Simulation summary

the splitting of surface-bound Si(CH3)3(N(CH3)2) into surface-bound Si(CH3)3 and N(CH3)2 fragments on the (110) face of molybdenum was studied in harmonic transition-state theory on rev-vdW-DF2 (remark: this method missed its lab check on barriers; a lower path, on which other bonds change too, may exist; only an estimate, as no saddle converged), where its log10 of the forward rate constant in s⁻¹ (200 °C) equals 3.5, its log10 of the forward rate constant in s⁻¹ (300 °C) equals 5.1, its log10 of the forward rate constant in s⁻¹ (400 °C) equals 6.2, its log10 of the backward rate constant in s⁻¹ (300 °C, per site at unit coverages) equals -4.6 and its log10 of the reaction probability per collision from the gas (300 °C) equals -3.8.
Within harmonic transition-state theory on rev-vdW-DF2, the reaction Ru(CH2CHCH2)* + O* → Ru* + CH2CHCH2O* on Ru(0001) (remark: this method missed its lab check on barriers; the saddle is only one stage's, and another may be higher; DFT didn't follow the whole path) is found to have a log10 of the forward rate constant in s⁻¹ (200 °C, per site at unit coverages) of -10.2, a log10 of the forward rate constant in s⁻¹ (300 °C, per site at unit coverages) of -6.2, a log10 of the forward rate constant in s⁻¹ (400 °C, per site at unit coverages) of -3.5 and a log10 of the backward rate constant in s⁻¹ (300 °C, per site at unit coverages) of 2.8.